DFT results

cubic Ge (Fd3̄m), in tension along [111], other stresses relaxed | r²SCAN | transverse strain along [11̄0] at 15% tensile strain: -1.2 % | transverse strain along [11̄0] at 17.5% tensile strain: -1.3 % | transverse strain along [11̄0] at 20% tensile strain: -1.5 % | transverse strain along [11̄0] at 22.5% tensile strain: -1.2 %
hexagonal GaN (P6₃mc), wurtzite structure, under a constant hydrostatic pressure of 4 GPa, in tension along [2-1-10], other stresses relaxed, stress and strain counted from the hydrostatic state | r²SCAN | lateral strain ε_lat normal to the plane containing the load axis and [0001] at 15% longitudinal tensile strain: -5.7 % | lateral strain ε_lat normal to the plane containing the load axis and [0001] at 17.5% longitudinal tensile strain: -6.8 % | lateral strain ε_lat normal to the plane containing the load axis and [0001] at 20% longitudinal tensile strain: -8.0 % | lateral strain ε_lat normal to the plane containing the load axis and [0001] at 22.5% longitudinal tensile strain: -9.6 % | lateral strain ε_lat normal to the plane containing the load axis and [0001] at 23.8% longitudinal tensile strain: -10.5 % | lateral strain ε_lat normal to the plane containing the load axis and [0001] at 25% longitudinal tensile strain: -11.5 %
cubic Si (Fd3̄m), in tension along [110], other stresses relaxed | r²SCAN | lateral strain ε_lat normal to the plane containing the load axis and [001] at 30% longitudinal tensile strain: -0.9 % | lateral strain ε_lat normal to the plane containing the load axis and [001] at 31.2% longitudinal tensile strain: -0.9 % | lateral strain ε_lat normal to the plane containing the load axis and [001] at 32.5% longitudinal tensile strain: -1.5 %
AlN (P63mc), ordered alloy with Sb on 1 of 8 N sites, wurtzite structure, neutral Al8N7Sb cell of symmetry P3m1, in tension along [0001], other stresses relaxed | r²SCAN | lateral strain ε_lat normal to the plane containing the load axis and [21̄1̄0] at 1% longitudinal tensile strain: -0.2 % | lateral strain ε_lat normal to the plane containing the load axis and [21̄1̄0] at 2.5% longitudinal tensile strain: -0.4 % | lateral strain ε_lat normal to the plane containing the load axis and [21̄1̄0] at 5% longitudinal tensile strain: -0.8 % | lateral strain ε_lat normal to the plane containing the load axis and [21̄1̄0] at 7.5% longitudinal tensile strain: -1.2 % | lateral strain ε_lat normal to the plane containing the load axis and [21̄1̄0] at 8.8% longitudinal tensile strain: -1.3 % | lateral strain ε_lat normal to the plane containing the load axis and [21̄1̄0] at 9.4% longitudinal tensile strain: -1.4 %